DFT-r2SCAN predicts that BaPd2S3 [P41212] has a m$_{e}$* in the ab plane of 1.3 mₑ and a m$_{e}$* along c of 0.51 mₑ. DFT-r2SCAN predicts that Ni$_{14}$CuGa [Amm2, orthorhombic] has a zz component of the Cu electric-field-gradient tensor in its principal axis system of 2.81 ×10²¹ V/m², an EFG asymmetry parameter η at the Cu site of 0.48, an abs(C$_{Q}$) for Cu of 15.0 MHz, a highest zero-field quadrupole resonance frequency of the Cu nuclei of 7.77 MHz, a zz component of the Ga electric-field-gradient tensor in its principal axis system of 1.58 ×10²¹ V/m² and an EFG asymmetry parameter η at the Ga site of 0.46. r2SCAN+rVV10 predicts that C$_{5}$H$_{9}$NO$_{6}$S [P$\bar{1}$, triclinic] has an electron effective mass at 8° from the a axis of 3.1 mₑ, an electron effective mass along a direction 6° from [111] of 11 mₑ and an electron effective mass along a direction 4° from [01$\bar{1}$] of 42 mₑ. r2SCAN+rVV10 gives La$_{6}$RhSe$_{3}$S$_{2}$ [C2/m, monoclinic] a zz component of the Rh electric-field-gradient tensor in its principal axis system of -7.23 ×10²¹ V/m², an EFG asymmetry parameter η at the Rh site of 0.78, a zz component of the S electric-field-gradient tensor in its principal axis system of 0.27 ×10²¹ V/m², an EFG asymmetry parameter η at the S site of 0.16, an abs(C$_{Q}$) for S of 0.453 MHz and a highest zero-field quadrupole resonance frequency of the S nuclei of 0.228 MHz. r2SCAN+rVV10 gives C$_{24}$H$_{26}$O$_{6}$S$_{2}$ [P$\bar{1}$, triclinic] an electron effective mass at 3° from the a axis of 2.5 mₑ and an electron effective mass at 10° from the b axis of 9.4 mₑ. DFT-r2SCAN gives Mg$_{4}$AgAu$_{2}$ [R$\bar{3}$m, rhombohedral] a R at λ = 450 nm of 65 %, a R at λ = 550 nm of 65 %, a R at λ = 633 nm of 77 % and a R at λ = 650 nm of 79 %. DFT-r2SCAN predicts that La$_{2}$Ir$_{3}$AuGa$_{4}$ [P$\bar{4}$m2, tetragonal] has a La 5d partial density of states at the Fermi level per eV per La atom of 0.81, a La 4f partial density of states at the Fermi level per eV per La atom of 0.12, an Ir 5d partial density of states at the Fermi level per eV per Ir atom of 0.65, an Au 5d partial density of states at the Fermi level per eV per Au atom of 0.18, a Ga 4s partial density of states at the Fermi level per eV per Ga atom of 0.068 and a Ga 4p partial density of states at the Fermi level per eV per Ga atom of 0.52. r2SCAN+U predicts that Na2CuMnO4 [P2/m] has a volume per atom of 11.0 Å3/atom.